Computed values

Formula  Symmetry  System  Functional  Remark  Result
Nb4CoAg2  Cmmm, #65  -  DFT (LDA)  -  computed electronic band gap 0.0 eV
SrPd5Bi2  Immm  -  MACE-MPA-0 (machine-learned potential)  -  average volume per atom 22 Å³ per atom
ordered Mg0.25Zn0.75Rh  R-3m, #166  (11-20) surface plane, 10.6-Å-thick slab  r2SCAN+rVV10  -  mean density of states in a window of roughly ±0.2 eV centred on E_F 0.749 states/eV per atom
Zn2CuAl2Te6  P1  -  GAM  doubtful: it includes the strain energy of another functional's geometry  mixing enthalpy with respect to R3 Zn3Al2Te6 and R3 Cu3Al2Te6 13.19 meV atom⁻¹
ScZrSnC  P-6m2, #187  (11-20) surface plane, 8.3-Å-thick slab  r2SCAN+D3(BJ)-ATM  -  specific surface energy 2.0 J m-2
HfCoSi  P4/nmm, #129  -  HISS  -  mean density of states in a window of roughly ±0.4 eV centred on E_F 0.384 states/eV per atom
ordered WSe1.5Te0.5  -  freestanding sheet  mBEEF  doubtful  electron affinity (EA) 5.3 eV
SrNiZnGe2  F222, #22  -  SevenNet-0 (machine-learned potential)  -  average volume per atom 19 Å³ per atom
RaMnSbF  P4/nmm  (100) surface, 4.5 Å film  hybrid DFT (HSE06)  not the ground state  computed electronic band gap 0.0 eV
Ba2Fe3CuGa10  Cm, #8  -  DFT (PBEsol)  -  mean density of states in a window of roughly ±0.4 eV centred on E_F 0.674 states/eV per atom; spin polarization near the Fermi level -31.05 %; largest single-site spin moment (m_max) 1.161 Bohr magnetons; mixing enthalpy with respect to Immm BaFe2Ga5 and Immm BaCu2Ga5 -6.299 meV atom⁻¹
Ta3WMn2  P4/mmm, #123  (110) surface plane, 8.7-Å-thick slab  DFT (LDA)  doubtful: it includes the strain energy of another functional's geometry  specific surface energy 3.4 J m-2
MgNbRuAl  F-43m, #216  (110) surface plane, 17.7-Å-thick slab  HISS  doubtful: it includes the strain energy of another functional's geometry  specific surface energy 2.2 J m-2
V4InAlC2  P-6m2, #187  neutral carbon vacancy defect (Va_{C}), calculated in a cell of 32 atoms  DFT (r2SCAN)  -  mean density of states in a window of roughly ±0.4 eV centred on E_F 0.651 states/eV per atom
Yb4Rh7Sb6  Im-3m, #229  lead replacing antimony (PbSb), 1 out of 24  optB86b-vdW  -  mean density of states in a window of roughly ±0.4 eV centred on E_F 0.402 states/eV per atom
Hf2CN4  P-3m1, #164  (10-11) surface plane, 14.2-Å-thick slab  HISS+SOC  doubtful: it includes the strain energy of another functional's geometry  specific surface energy 1.1 J m-2
LaOsGe3  I4mm  (100) surface, 4.4 Å film  rMS-RPBEl  -  mean density of states in a window of roughly ±0.2 eV centred on E_F 0.553 states/eV per atom